First-principles data

junction between GaAs and Al0.25Ga0.75As0.3125P0.6875 on a (001) GaAs substrate | HSE06+SOC | electron barrier from the first layer into the second 0.120 eV | hole barrier from the first layer into the second 0.330 eV | calculated first layer's gap 1.30 eV | calculated second layer's gap 1.75 eV